* Na2La2Ag(BO3)3 (Ima2, orthorhombic): HSE06 calculated least direct gap 4.31 eV
* intermetallic MgNb2Ir2Zn3(211) (I-42d, tetragonal): r2SCAN (remark: may be polar) surface energy 2.05 J/m²
* Ni7Co2O9 (Fm-3m): r2SCAN formation energy -1.14 eV per atom
* ScAlGeO5 (Pbam, orthorhombic): r2SCAN density 4.71 g/cm³, energy above competing phases 32 meV/atom, cohesive energy 6.12 eV/atom
* gallium hafnium oxide (Ga2HfO5) (Cmcm, orthorhombic): r2SCAN, of the electrons alone, at long wavelengths birefringence 0.050, refractive index 1.948
* tantalum niobium silicide (Ta3NbSi2) (Cmmm, orthorhombic), (131) slab: r2SCAN surface energy 2.68 J/m²
* Mn5Si3B (P63/mcm, hexagonal): r2SCAN density 5.98 g/cm³, energy above competing phases 31 meV/atom, cohesive energy 4.38 eV/atom, states at Fermi level 0.32 per eV per atom
* HfTa2Nb2W12Os2 (C2/m, monoclinic): r2SCAN formation energy -0.17 eV per atom
* calcium cobalt silicide (CaCoSi2) (P21/m, monoclinic): r2SCAN density 3.93 g/cm³, energy above competing phases 17 meV/atom, cohesive energy 4.56 eV/atom, states at Fermi level 0.31 per eV per atom
* CdGe(SO4)2 (C2/m, monoclinic): r2SCAN shear modulus 26 GPa, Young's modulus 67 GPa
* copper nickel tin sulfide (Cu2NiSn3S8) (R-3m, rhombohedral): r2SCAN+rVV10 shear modulus 42 GPa, Young's modulus 108 GPa
* cerium thorium oxide (Ce3ThO8) (Pm-3m, cubic): r2SCAN formation energy -3.83 eV per atom
* potassium tin oxide (K2Sn2O3) (P42/nnm, tetragonal), (101) slab: r2SCAN surface energy 0.55 J/m²
* Zn3Ge5Re4O6N10 (Cm, monoclinic): r2SCAN formation energy -0.73 eV per atom
* Sr3Cu3Mn2O4S3 (P2, monoclinic): r2SCAN+U density 5.09 g/cm³, energy above competing phases 72 meV/atom, states at Fermi level 0.10 per eV per atom
* Y3Bi(CN2)6 (R3): r2SCAN net magnetic moment 0.00 μB per atom
* rubidium lead bromide (RbPbBr3) (Cmcm, orthorhombic): the study of doping limits (r2SCAN+rVV10, against HSE06's band edges) p-type doping limit above the valence-band top 0.02 eV, n-type doping limit below the conduction-band bottom 0.95 eV
* barium copper silicide (BaCuSi) (P213, cubic), (100) slab: r2SCAN+rVV10 surface energy 0.93 J/m²
* mercury tantalum sulfide (HgTa2S4) (P2/c, monoclinic): r2SCAN+rVV10 formation energy -1.04 eV per atom
* Ba3Zn2Sc2As2O5 (I4/mmm, tetragonal): the study of doping limits (r2SCAN, against HSE06's band edges) p-type doping limit above the valence-band top -0.68 eV, n-type doping limit below the conduction-band bottom -0.02 eV
* Kurrol's salt (NaPO3) (P21/c, monoclinic): r2SCAN bulk modulus 40 GPa
* ZnGe2I6 (P-3m1, trigonal), Ga replacing Ge (Ga_Ge): r2SCAN+rVV10, against HSE06's band edges defect's donor level, below the conduction-band bottom 1.28 eV, defect's acceptor level, above the valence-band top 1.03 eV, defect's deepest level, from the nearer band edge 1.03 eV
* CaCd11Zn11BeO24 (P1): B3LYP volume 14.3 Å³ per atom
* intermetallic Ba3Ni17Ga10 (P-3m1, trigonal): r2SCAN energy above competing phases 48 meV/atom, states at Fermi level 0.63 per eV per atom